HISS predicts that hydrogen interstitial (H_i) in amorphous In-Si oxide with In:Si = 5:1 (155-atom model no. 3) (remark: a learned potential made the glass; the activation energy is too high, to judge by measurements on In-Ga-Zn oxides) has a long-range diffusion barrier relative to the most stable site, q = +1 of 1.54 eV. r2SCAN meta-GGA gives interstitial H in amorphous In-W-Zn oxide (In:W:Zn = 3:1:2) (155-atom sample no. 6) (remark: a learned potential made the glass; the activation energy is too high, to judge by measurements on In-Ga-Zn oxides) a long-range diffusion barrier relative to the most stable site, q = +1 of 1.22 eV. HISS gives interstitial H in amorphous In-Hf-Zn oxide (In:Hf:Zn = 3:1:2) (145-atom sample no. 6) (remark: a learned potential made the glass; the activation energy is too high, to judge by measurements on In-Ga-Zn oxides; corrected for the glass's own relaxation) a long-range diffusion barrier relative to the most stable site, q = +1 of 1.76 eV.